First-principles data

| formula | symmetry | method | result |
|---|---|---|---|
| Ag2VF6 | P21/c | r2SCAN+U | mean Bader effective charge QB of Ag 0.85 e; mean Bader effective charge QB of V 2.42 e; mean Bader effective charge QB of F -0.69 e |
| PuCuIn₅ | #123 | r2SCAN | mean Bader effective charge QB of Pu 1.04 e; mean Bader effective charge QB of Cu -0.39 e; mean Bader effective charge QB of In -0.13 e |
| BaAgZn₂ | #59 | r2SCAN | mean Bader effective charge QB of Ba 1.18 e; mean Bader effective charge QB of Ag -0.73 e; mean Bader effective charge QB of Zn -0.23 e |
| PtSb | #11 | r2SCAN | mean Bader effective charge QB of Pt -0.73 e; mean Bader effective charge QB of Sb 0.73 e |
| Zr5Pb3Sb | P63/mcm | r2SCAN | mean Bader effective charge QB of Zr 1.11 e; mean Bader effective charge QB of Pb -1.47 e; mean Bader effective charge QB of Sb -1.15 e |
| LiIn5I6 | C2/m | r2SCAN+rVV10 | mean Bader effective charge QB of Li 0.91 e; mean Bader effective charge QB of In 0.61 e; mean Bader effective charge QB of I -0.66 e |
| Pt₉AgIn₂ | #123 | r2SCAN | mean Bader effective charge QB of Pt -0.30 e; mean Bader effective charge QB of Ag 0.34 e; mean Bader effective charge QB of In 1.17 e |
| Rb₂ZnGeS₄ | #70 | r2SCAN+rVV10 | mean Bader effective charge QB of Rb 0.84 e; mean Bader effective charge QB of Zn 0.93 e; mean Bader effective charge QB of Ge 1.40 e; mean Bader effective charge QB of S -1.00 e |
| CaMgPd4Sn2 | R-3m | r2SCAN | mean Bader effective charge QB of Ca 1.38 e; mean Bader effective charge QB of Mg 1.62 e; mean Bader effective charge QB of Pd -0.88 e; mean Bader effective charge QB of Sn 0.26 e |
| BaBeCl₄ | #11 | r2SCAN+rVV10 | mean Bader effective charge QB of Ba 1.64 e; mean Bader effective charge QB of Be 1.73 e; mean Bader effective charge QB of Cl -0.84 e |
| PaTc₂Ga | #123 | r2SCAN | mean Bader effective charge QB of Pa 1.08 e; mean Bader effective charge QB of Tc -0.48 e; mean Bader effective charge QB of Ga -0.12 e |
| SrLa₂Se₄ | #122 | r2SCAN+rVV10 | mean Bader effective charge QB of Sr 1.49 e; mean Bader effective charge QB of La 1.83 e; mean Bader effective charge QB of Se -1.29 e |
| C₈H₂Cl₂O₄Zn | #14 | r2SCAN+rVV10 | mean Bader effective charge QB of Zn 1.44 e; mean Bader effective charge QB of H 0.10 e; mean Bader effective charge QB of C 0.48 e; mean Bader effective charge QB of O -1.27 e; mean Bader effective charge QB of Cl -0.20 e |
| Y₃Au₂Ga₄ | #12 | r2SCAN | mean Bader effective charge QB of Y 1.71 e; mean Bader effective charge QB of Au -1.58 e; mean Bader effective charge QB of Ga -0.49 e |
| C₂₄H₃₆N₂NiO₈ | #1 | r2SCAN+rVV10 | mean Bader effective charge QB of N -1.06 e; mean Bader effective charge QB of H 0.15 e; mean Bader effective charge QB of Ni 1.27 e; mean Bader effective charge QB of C 0.23 e; mean Bader effective charge QB of O -1.24 e |
| PdAu₂Zn₄ | #65 | r2SCAN | mean Bader effective charge QB of Pd -0.52 e; mean Bader effective charge QB of Au -0.76 e; mean Bader effective charge QB of Zn 0.51 e |
| Gd₂W₂O₉ | #2 | r2SCAN | mean Bader effective charge QB of Gd 2.26 e; mean Bader effective charge QB of W 3.07 e; mean Bader effective charge QB of O -1.19 e |
| BiSbAs | #12 | r2SCAN+rVV10 | mean Bader effective charge QB of Bi 0.39 e; mean Bader effective charge QB of Sb 0.09 e; mean Bader effective charge QB of As -0.48 e |
| La₂MnSi₂ | #12 | r2SCAN | mean Bader effective charge QB of La 1.27 e; mean Bader effective charge QB of Mn 0.26 e; mean Bader effective charge QB of Si -1.40 e |
| FeNi2Cu | P4/mmm | r2SCAN | mean Bader effective charge QB of Fe 0.37 e; mean Bader effective charge QB of Ni -0.19 e; mean Bader effective charge QB of Cu 0.01 e |
| C₁₆H₂₃N₃O₆ | #1 | r2SCAN+rVV10 | mean Bader effective charge QB of C 0.45 e; mean Bader effective charge QB of H 0.13 e; mean Bader effective charge QB of O -1.21 e; mean Bader effective charge QB of N -1.01 e |
| Zr₂FeIr₂CuAl₂ | #115 | r2SCAN | mean Bader effective charge QB of Zr 1.61 e; mean Bader effective charge QB of Fe -0.41 e; mean Bader effective charge QB of Ir -2.73 e; mean Bader effective charge QB of Cu -0.53 e; mean Bader effective charge QB of Al 1.59 e |
| SrMgAu2Zn2 | P-3m1 | r2SCAN | mean Bader effective charge QB of Sr 1.44 e; mean Bader effective charge QB of Mg 1.59 e; mean Bader effective charge QB of Au -1.50 e; mean Bader effective charge QB of Zn -0.02 e |
| Ti₂IrGa | #216 | r2SCAN | mean Bader effective charge QB of Ti 1.14 e; mean Bader effective charge QB of Ir -2.16 e; mean Bader effective charge QB of Ga -0.12 e |
| Sc6Ge2TeS3 | C2/m | r2SCAN | mean Bader effective charge QB of Sc 1.62 e; mean Bader effective charge QB of Ge -1.88 e; mean Bader effective charge QB of Te -1.31 e; mean Bader effective charge QB of S -1.55 e |
| Rb2Cu2MnTe4 | C2/m | r2SCAN+rVV10 | mean Bader effective charge QB of Rb 0.78 e; mean Bader effective charge QB of Cu 0.08 e; mean Bader effective charge QB of Mn 0.90 e; mean Bader effective charge QB of Te -0.66 e |
| MgNiCu | #74 | r2SCAN | mean Bader effective charge QB of Mg 1.58 e; mean Bader effective charge QB of Ni -0.90 e; mean Bader effective charge QB of Cu -0.67 e |
| Mo2CoPt8 | C2/m | r2SCAN | mean Bader effective charge QB of Mo 1.10 e; mean Bader effective charge QB of Co 0.71 e; mean Bader effective charge QB of Pt -0.36 e |
| Ti3Mo3Ga2 | Pmm2 | r2SCAN | mean Bader effective charge QB of Ti 1.02 e; mean Bader effective charge QB of Mo -0.42 e; mean Bader effective charge QB of Ga -0.89 e |
| AgAuSb₄ | #14 | r2SCAN+rVV10 | mean Bader effective charge QB of Ag -0.23 e; mean Bader effective charge QB of Au -0.70 e; mean Bader effective charge QB of Sb 0.23 e |
| FrSb | P212121 | r2SCAN+rVV10 | mean Bader effective charge QB of Fr 0.70 e; mean Bader effective charge QB of Sb -0.70 e |
| WPt12Al3 | P4/mmm | r2SCAN | mean Bader effective charge QB of W 1.44 e; mean Bader effective charge QB of Pt -0.65 e; mean Bader effective charge QB of Al 2.12 e |